Calculations on intermetallic AuPb (space group P6₃/mmc) with RPBE yield an adsorption energy of O by RPBE of 1.16 eV, an adsorption energy of OH by RPBE of 0.42 eV and an adsorption energy of O less that of OH by RPBE of 0.74 eV. With GGA-PBEsol, we obtain for the (11-22) surface of CaNi4B (space group P6/mmm) (no spin) a surface energy of 1.95 J/m2. With r2SCAN+U+rVV10, we obtain for the copper magnesium oxide CuMg₅O₆ (space group C2/m) a shear modulus of 103 GPa and a Young's modulus of 258 GPa. Calculations on the indium tungsten oxide In₂WO₆ (space group P321) with r²SCAN yield a calculated band gap of 3.21 eV. Calculations on intermetallic Ta₂W₅ (space group R3̄m) with r²SCAN yield a density of 18.53 g/cm³, an energy above competing phases of 3 meV/atom, a cohesive energy of 8.07 eV/atom and a states at Fermi level of 0.35 per eV per atom. Calculations on La2HfSe5 (space group Pnma) with derived from a search for surface states (r2SCAN) (remark: may differ on a face or cut of like energy) yield a share of the crystal's semilocal gap that the face keeps of 100 %. Calculations on a neutral V_O center in 6H-perovskite Ru₂NiBa₃O₉ with r²SCAN yield a change of the net moment by a vacancy of 0.00 μB. Calculations on L12 In₃Y with r²SCAN yield a shear modulus of 28 GPa and a Young's modulus of 72 GPa.